CH₃CH₂CH adsorbate on Ru(101̄1) / optB88-vdW//rev-vdW-DF2 (remark: the same calculation in rev-vdW-DF2 missed its lab check; some starts fell apart, so it may be short-lived) / formation energy (against CH4(g) and H2(g)) 1.30 eV
Mo(cyclo[C(CHCH3)CHCHCHCHCH])(PhEt) adsorbed on Mo(321), PhEt: ethylbenzene / RPBE//rev-vdW-DF2 (remark: the same calculation in rev-vdW-DF2 missed its lab check; close to its periodic image, so may depend on the cell's size) / formation energy (against Mo(s), CH4(g) and H2(g)) 16.50 eV